dissociative electron attachment to gas-phase W(PF3)3 forming PF3⁻ and W(PF3)2 by r2SCAN-D4//ωB97X-D3(BJ) (remark: not checked against measurements) => thermochemical onset at 0 K 3.17 eV
α-quartz SiO2 (space group P3221), C-Cu pair (C_{Si}–Cu_{i}), charge +2, spin 1/2, about C1 symmetry, nucleus: O with 2 Si at 1.63 to 1.65 Å, 2.41 Å from the atom with the most spin by r2SCAN on HSE06 geometries (remark: in a test radical the isotropic part was over 25% off the all-electron value) => isotropic hyperfine parameter a for ¹⁷O -18.3 MHz, ¹⁷O axial hyperfine parameter b with A∥ = a + 2b -6.18 MHz
Ge-substituted InAs (F-43m, As-site dopant fraction 6.25%, dopant concentration 1.1×10²¹ cm⁻³), periodic array of neutral dopants, at the undoped r2SCAN+rVV10 lattice, no spin-orbit coupling by HSE06 on r2SCAN geometries (remark: this method missed its lab check) => absorption-edge blueshift of the pristine host in the rigid-band approximation (RBA) at equivalent hole doping 0.592 eV, conductivity effective mass of the undoped host with the same number of holes in the rigid-band model 0.477 m_e, unscreened ħω_p (undoped host, rigid bands, same hole concentration) 1.79 eV
Al(CH3)3Cl* dissociation into Al(CH3)2Cl* and CH3* on the Al/Ir-terminated IrAl(110) surface by r2SCAN+rVV10//rev-vdW-DF2 (remark: this method puts whole depositions too far uphill) => reaction energy E_rxn, non-interacting separate adsorbates -1.02 eV
P21/c Hf0.5Zr0.5O2 with 6.25% of the cations replaced by Sn, clamped to the polar phase's (001) plane at -2% biaxial strain, in its own lowest orientation, one quasi-random Hf15Zr15Sn2O64 cell by r2SCAN+rVV10 (remark: not checked against measurements) => ε_r^S (static, mean) 17.6, out-of-plane static dielectric constant (constant strain, long axis parallel to the film normal, twofold axis perpendicular to it) 15.2, average high-frequency dielectric constant ε_∞ 4.74, lowest principal static κ at fixed strain 14.8, middle eigenvalue of the static dielectric tensor at fixed strain 18.4, maximum principal static dielectric constant, strain-clamped 19.5
clean TiN(100), C atom (bonded to 2 O and C, and to N of the surface) of intact adsorbed CF3COOH, coverage 0.86 per nm² by RPBE ΔSCF on r2SCAN+rVV10 geometries (remark: not checked against measurements; at best metastable, as a reacted form is lower) => vacuum-referenced C 1s binding-energy shift (work function of the adsorbate-free surface added) vs. gas-phase CF3COOH (C bonded to 2 O and C) -4.25 eV
gas-phase reaction SiH3(NEtMe) → SiH3(NHMe) + C2H4 by transition-state theory on PBE0-D3(BJ) (remark: not checked against measurements) => log10(k∞/s⁻¹) at 200 °C -18.3, log10(k∞/s⁻¹) at 300 °C -12.8, log10(k∞/s⁻¹) at 400 °C -8.9
interstitial H near the interface of amorphous Al2O3 on amorphous InGa3Zn2O8, 0.1 Å into the amorphous InGa3Zn2O8 from interface 2, bonded to 1 O at charge +1, bonded to 1 Ga + 1 In at charge -1 by DFT-r2SCAN (remark: one site in one model; shallow levels aren't counted; includes a wider rearrangement of the stack) => Fermi-level-independent charge state in the band gap of amorphous InGa3Zn2O8 1 e
amorphous InGaZnO4 of low density (4.75 g/cm³), O atom (bonded to 2 In and 2 Zn; to 1 In and 2 Zn without the defect; 2.78 Å from the defect) at an O vacancy holding one H (charge -1; as H on metal; the missing O was bonded to 3 In; nearest metals In at 2.0 Å, In at 2.6 Å, In at 2.9 Å, Zn at 3.1 Å and In at 3.6 Å) by LAK on r2SCAN geometries (remark: such values missed their lab check; a learned potential made the glass; metals trap two of the electrons, and in HSE06 such forms are almost never as stable as charge +1; the sign means little, as η is near 1) => ¹⁷O C_Q -1.55 MHz
4H-SiC (space group P63mc), carbon–silicon divacancy (V_{C}–V_{Si}), 4H polytype, charge 0, spin 1, on the hexagonal site of Si and the quasi-cubic site of C, about Cs symmetry, nucleus: Si with 4 C at 1.83 to 1.91 Å, 1.83 Å from the atom with the most spin, mean of 2 alike, the highest in isotropic coupling's size of 3 such by PBEsol on HSE06 geometries (remark: the ground state is unsure; the isotropic part lacks core polarization) => isotropic ²⁹Si hyperfine parameter A_iso 9.42 MHz, ²⁹Si anisotropic HFCC A_aniso (A∥ = A_iso + 2A_aniso) -0.31 MHz
polar orthorhombic (Pca21) Hf0.5Zr0.5O2 with La on 3.12% of the cation sites, Al on 3.12% of the cation sites and compensating vacancies on 1.56% of the O sites, stress-free, one quasi-random Hf15Zr15LaAlO63 cell, uniform polarization reversal with the polar and spacer layers swapping roles by DFT (LDA) (remark: not checked against measurements) => energy of the switched state relative to the initial state, with the dopant sites unchanged 19.1 meV per formula unit, switched charge density along c divided by two (P_s) 50.3 μC/cm2
beta-Si3N4, Mg-Si pair (Mg_{Si}–Si_{N}), charge +3, C1 but nearly Cs symmetry, local vibrational mode: the highest of 2, mainly a stretch of N-Si by DFT-r2SCAN (remark: may depend on the cell's size and k-points; may lie within the host's longitudinal optical band) => ω_harm 1135 cm⁻¹
Σ17 (223)[1-10] symmetric tilt grain boundary in CsCl-type RuAl by LAK + Landauer transport (remark: the same calculation in r2SCAN missed its lab check on pure metals' clean boundaries) => Sharvin-corrected specific resistance 0.941 fΩ m², mean electron reflectance 56.5 %, area-normalized Landauer conductance 0.6003 ×10¹⁵ S/m²
CO-precovered Ru(0001) (5.9 CO per nm²) with adsorbed HCOOH, 1.02 nm² cell by r2SCAN+rVV10//rev-vdW-DF2 (remark: the same calculation in rev-vdW-DF2 missed its lab check on clean surfaces) => E_ad (negative = bound) -1.19 eV, change in adsorbate binding energy from the clean surface (positive = weakened, negative = strengthened) -0.17 eV
bare Cu(111) slab, reaction Ru(dmbd)(CO)3 → Ru(dmbd)(CO)2* + CO* (Ru(dmbd)(CO)3 = tricarbonyl(2,3-dimethylbutadiene)ruthenium) at a full inhibitor layer of acetic acid (bound by AcOH → C2H3O2* + ½ H2; 6.7 per nm²), 1.48 nm² cell by rev-vdW-DF2//r2SCAN+rVV10 (remark: not checked against measurements; a product has no bond to the surface, and might desorb; a surface atom is drawn up, over an unknown barrier) => reaction energy from the separated reactants to the adsorbed products 1.69 eV
TiSi2 (space group Fddd), Ag dopant on a Si site (Ag_{Si}), rich limits set by the pure elements or spontaneous vacancies, ignoring other compounds by RPBE on r2SCAN geometries (remark: not checked against measurements) => dissolution energy of Ag from bulk Ag (Ti-rich) 1.47 eV, dissolution energy of Ag from bulk Ag (Si-rich) 2.24 eV
GaN (space group P63mc), ordered substitutional alloy with In occupying 1/6 of the Ga sites, wurtzite structure, neutral Ga5InN6 cell of symmetry P31m, in shear on (10-10) along [-12-10], other stresses relaxed by DFT-PBEsol => shear stress based on instantaneous area at a shear strain γ of 1.4% 1.32 GPa, shear stress based on instantaneous area at a shear strain γ of 3.5% 3.31 GPa, shear stress based on instantaneous area at a shear strain γ of 7% 6.47 GPa, shear stress based on instantaneous area at a shear strain γ of 10.5% 9.38 GPa, shear stress based on instantaneous area at a shear strain γ of 14% 11.9 GPa, shear stress based on instantaneous area at a shear strain γ of 17.5% 14.0 GPa
Ta(NH)Br2 adsorbed on (10-11)-oriented ε-TaN terminated by nitrogen atoms by RPBE//rev-vdW-DF2 (remark: the same calculation in rev-vdW-DF2 missed its lab check) => reaction energy to form it from solid tantalum and gaseous HBr, NH3 and H2 -4.58 eV
unmodified cobalt (0001), ordered monolayer of the carboxylic acid C5H10O2 (R-COOH → RCOO* + ½ H2, R = butyl), 4.76 molecules per nm², 1 per cell by rev-vdW-DF2 (remark: not checked against measurements) => reaction energy per molecule relative to the uncoated surface and gas-phase molecules (negative = favorable) -1.33 eV, SAM formation energy per area vs the unfunctionalized surface and gas-phase precursor (favorable when negative) -6.3 eV/nm², work function of the surface without the monolayer 5.23 eV
amorphous In-Ga-Zn oxide (In:Ga:Zn = 1:1:2), In atom (neighbours O at 2.05, 2.07, 2.17, 2.20 and 2.22 Å; nearest metal Zn at 2.92 Å; 2.39 Å from the defect) at an O vacancy (charge +2; the missing O was bonded to 1 In and 3 Zn; nearest metals Zn at 2.0 Å, Zn at 2.0 Å, Zn at 2.3 Å, In at 2.4 Å and In at 3.3 Å) by DFT-r2SCAN (remark: such values missed their lab check, which had only other elements; a learned potential made the glass; includes a lasting rearrangement of the glass) => ¹¹⁵In NMR quadrupolar coupling parameter C_Q 344 MHz, η_Q 0.76
gas-phase reaction Ge(OH)4 → Ge(OH)3 + OH by a collision-limit estimate on r2SCAN-D4//PBE0-D3(BJ) (remark: not checked against measurements) => upper-limit estimate of log10(k_∞ / s⁻¹) at T = 200 °C -27.3, upper-limit estimate of log10(k_∞ / s⁻¹) at T = 300 °C -19.3, upper-limit estimate of log10(k_∞ / s⁻¹) at T = 400 °C -13.7
hexagonal La2O3 (space group P-3m1), Y migration by the vacancy mechanism, path: the lowest for long-range travel within one plane, on La's site, paired with a vacancy of La, charge -3 by DFT-r2SCAN (remark: a rival form or path lies close; an unconfirmed saddle; not checked against measurements) => energy barrier to migration with the cell volume changed hydrostatically by -1.5% 1.999 eV, energy barrier to migration with the cell volume changed hydrostatically by +1.5% 1.838 eV, activation energy for migration under +2% biaxial strain in the (001) plane 1.936 eV, migration energy at -1% strain under uniaxial stress along [100], most favorable orientation 1.869 eV, migration energy at +1% strain under uniaxial stress along [100], most favorable orientation 1.914 eV
elementary step *BN → *B + *N on the Si-terminated (10-12) surface of NbSi2 by optB88-vdW//rev-vdW-DF2 (remark: the same calculation in rev-vdW-DF2 missed its lab check; the surface itself rearranges) => energy barrier for the surface reaction from the adsorbed initial state 0.91 eV
a shorted capacitor of polar (Pca21) Hf0.5Zr0.5O2 (001) between IrAl(110) electrodes, 8 cation planes thick, ordered alloy, CsCl-type IrAl strained to fit the film, abrupt single-domain model, polarization counted from cubic fluorite, polarized from bottom to top, with one O moved from the film's outermost layer into the electrode at the bottom interface, one per 79 Å², neutral cell by r2SCAN+rVV10 (remark: not checked against measurements) => nearest O-to-vacancy distance (relaxed) 2.46 Å, nearest Ir-to-vacancy distance (relaxed) 2.04 Å, nearest Hf-to-vacancy distance (relaxed) 2.08 Å, nearest Al-to-vacancy distance (relaxed) 1.70 Å, distance from the moved O to the nearest O (after relaxation) 2.98 Å, distance from the moved O to the nearest Ir (after relaxation) 2.02 Å